When cobalt chloride [P3̄m1] is calculated with r²SCAN+rVV10, the formation energy from the elements is -1.07 eV atom⁻¹. In the lab, CoCl2 (R-3m) shows a formation enthalpy of -75.8 kcal/mol (298 K).
We ran DFT-PBE on Sc₂Ir [I4/mmm] and found that its crystallographic density D_x is 7.69 g cm⁻³, its energy relative to competing phases is 111 meV/atom, its cohesive energy is 5.86 eV atom⁻¹ and its electronic DOS g(E_F) is 0.93 per eV per atom.
We ran r²SCAN+rVV10 on BaSrP₂O₇ [Cmc2₁] and found that its energy relative to competing phases is 27 meV/atom.
We ran our DFT code (PBE-D4) on BPO₄ with the ATS framework at 470 K and 2 bar (single-gas SF₆ adsorption) and found that its intracrystalline diffusion barrier is 0.263 RT.
We ran our DFT code (PBEsol) on HfO2: monoclinic HfO2 with 2 Al added, and 2 Hf and 1 O removed, structure a618ba and found that its E − E_start is -0.68 eV.
We ran r²SCAN+rVV10 on Cd₃Br₂ [P3̄m1] and found that its theoretical band-gap energy is 0.14 eV.
We ran drift-diffusion with HSE06 capture coefficients and PBE+U band edges corrected to HSE06 on the C center in a 400 nm layer of Ga₁₉In₁₇N₃₆ doped at 1·10¹⁷ cm⁻³ and found that its open-circuit photovoltage is 1.22 V and its power conversion efficiency (PCE) is 8.82 %.
When CsNiRu₂As₃ [Immm] is calculated with r²SCAN+rVV10, the energy relative to competing phases is 7 meV/atom and the electronic DOS g(E_F) is 0.29 per eV per atom.
When Si doped with Ga at 1×10¹⁷ cm⁻³ under +0.3% strain is calculated with VASP (PBEsol) (remark: the next with an even envelope), the energy difference between the ground state and the next level is 20.0 meV.
When YPI [C2/m] is calculated with r²SCAN+rVV10, the net magnetic moment μ is 0.00 Bohr magnetons per atom.
We ran effective-mass theory with HSE06 parameters and dopant level, in ionisation statistics on silicon containing 8.5×10¹⁴ phosphorus atoms/cm³ and found that its freeze-out temperature is 58.8 K.
We ran r²SCAN+rVV10 on Hf₂GeS₆ [P3̄m1] and found that its net magnetic moment μ is 0.00 Bohr magnetons per atom.
When DyRhSi [Pnma] is calculated with DFT-r2SCAN, the formation energy from the elements is -1.13 eV atom⁻¹.
When the (101̄4) surface plane of CsLaSe₂ [R3̄m] is calculated with r²SCAN+rVV10, the E_surf is 0.41 J m⁻².
When Rb₂Ge₂O₃ [I2₁3] is calculated with DFT-r2SCAN, the crystallographic density D_x is 4.25 g cm⁻³, the energy relative to competing phases is 52 meV/atom and the cohesive energy is 4.11 eV atom⁻¹.
When SrRh2Sb2 [I4/mmm] is calculated with r²SCAN+rVV10, the crystallographic density D_x is 7.93 g cm⁻³, the energy relative to competing phases is 31 meV/atom, the cohesive energy is 4.57 eV atom⁻¹ and the electronic DOS g(E_F) is 0.59 per eV per atom.
We ran r²SCAN+rVV10 on PbZn₄Sn₃O₁₂ [P1] and found that its formation energy from the elements is -1.68 eV atom⁻¹.
When the SnHCl₂(CH₃) model is calculated with VASP (PBE-TS), the molar lattice energy is 74.4 kJ/mol and the molar volume V_m is 80.1 cm³/mol.
When the (112̄0) surface plane of Y₂In [P6₃/mmc] is calculated with DFT-PBE, the E_surf is 0.91 J m⁻².
We ran PET-OMat, on slabs that it relaxed and DFT didn't on BaTh3Cu2Ge4 [R-3m] and found that its mean surface energy γ of the equilibrium morphology, with slab geometries optimised by an ML potential alone is 0.77 J m⁻², its Wulff area fraction of the predominant crystal form, from slabs optimized solely with a machine-learned interatomic potential is 74 %, its flatness of the equilibrium crystal shape from slabs relaxed only with a machine-learned interatomic potential is 1.54, its Wulff shape elongation (slabs relaxed with an MLIP only) is 1 and its Wulff shape sphericity from slabs relaxed only with a machine-learned potential is 0.83.
When TiNb₃Cu₂ [P4mm] is calculated with DFT-r2SCAN, the average volume per atom is 15.8 Å³ per atom.
When SrCuSi [P6₃/mmc] is calculated with DFT-PBEsol, the average volume per atom is 22.0 Å³ per atom.
When Ba₂Ru₃ZnP₄ [P4/nmm] (temperature: 1600) is calculated with PET-MAD, by classical dynamics, the average coefficient of linear thermal expansion between 300 K and 1600 K from MD simulations using a universal machine-learning potential is 11.5 ×10⁻⁶ K⁻¹.
We ran DFT-r2SCAN on Tl₂TiF₆ [P3̄m1] and found that its ε_elec from r2SCAN is 3.11.
When Cs₃TeI [P2₁/m] is calculated with r²SCAN+rVV10, the average volume per atom is 55.8 Å³ per atom.
When gallium telluride [P6₃/mmc] is calculated with DFT-r2SCAN, the net magnetic moment μ is 0.00 Bohr magnetons per atom.
When Mn₄Cu₃As₄ [Pm] is calculated with DFT-r2SCAN, the highest magnetic moment on any atom is 4.01 μB, the μ_0M_s is 0.00 T, the absolute value of the spin polarization at E_F is 0.0 % and the energy advantage of parallel spin alignment over the best alternative arrangement is -181 meV per magnetic atom.
When Ca₂PbI₆ [P3̄1m] is calculated with rev-vdW-DF2, the formation energy from the elements is -1.32 eV atom⁻¹.
When GdScO3 [Pnma] is calculated with DFT-r2SCAN, the formation energy from the elements is -3.80 eV atom⁻¹.
When Ca₂PtIn [Fm3̄m] is calculated with DFT-PBE, the net magnetic moment μ is 0.00 Bohr magnetons per atom.
When NiIrGaGe [R3] is calculated with DFT-r2SCAN, the net magnetic moment μ is 0.00 Bohr magnetons per atom.
We ran DFT-r2SCAN on UHfN₂ [R3̄m] and found that its highest magnetic moment on any atom is 1.63 μB, its μ_0M_s is 0.47 T, its absolute value of the spin polarization at E_F is 8 % and its energy advantage of parallel spin alignment over the best alternative arrangement is 4 meV per magnetic atom.